| Crystal | Space group | Case | expt. | Theory | Remark | Result |
|---|---|---|---|---|---|---|
| NaLi2S9 | Imm2 | - | - | PBEsol | - | density of states within about 0.4 eV of the Fermi level 0.223 states/eV per atom; highest zone-centre vibration of the computed cell 547.9 cm⁻¹ |
| AlIn$_{3}$As$_{3}$P | R3m | - | - | r²SCAN | - | calculated band gap 0.7 eV |
| BaCaLi2P2 | P-3m1 | - | - | r²SCAN | - | calculated smallest direct gap 1.367 eV |
| Sc$_{2}$Ge$_{2}$S$_{7}$ | C2/m | - | - | PBEsol | - | bulk modulus 54 GPa |
| ZnMgO$_{2}$ | P$\bar{4}$m2 | - | - | PBEsol | - | density 4.263 g/cm³; mean distance to the nearest neighbour 1.971 Å; mean distance from Zn to its 4 nearest neighbours 1.982 Å; mean distance from Mg to its 4 nearest neighbours 1.967 Å |
| Cd3Mg3S5Te | P3m1 | - | - | SevenNet-0 (machine-learned potential) | - | energy of formation -1.0 eV/atom |
| PdAgTa | Ama2 | - | - | PBEsol | - | density 13.73 g/cm³; mean distance to the nearest neighbour 2.763 Å; lattice constant a 4.636 Å; lattice constant b 4.891 Å; lattice constant c 8.433 Å; mean distance from Pd to its 10 nearest neighbours 2.800 Å |
| 27R-SiC | R3m | -1% uniaxial strain along [0001] | unstrained SiC (3C, F-43m): electronic permittivity = 6.38 (infrared transmission); unstrained SiC (phase not stated): size of the birefringence = 0.043 (single crystal, at 589 nm); unstrained SiC (wurtzite, P63mc): refractive index = 2.654 | PBEsol | - | lowest optical phonon at the zone centre (negative if imaginary) 98.85 cm⁻¹; mean electronic relative permittivity 7.169; long-wavelength refractive index (mean over directions) 2.677; birefringence (extraordinary less ordinary index) 0.041 |
| Rb$_{3}$ClBr$_{2}$ | P$\bar{3}$m1 | - | - | PBEsol | - | elastic Debye temperature 148.2 K |
| GaAlN2 | Cm | +2.25% uniaxial strain along [100] | - | HSE06 | - | calculated band gap 4.1 eV |
| ZrRu2Sb | P4/mmm | - | - | WC | doubtful: it includes the strain energy of another functional's geometry | energy of formation -0.4 eV/atom |
| AlCuAgSc | F$\bar{4}$3m | - | - | PET-MAD-S 1.6 (machine-learned potential) | - | bulk modulus 92 GPa |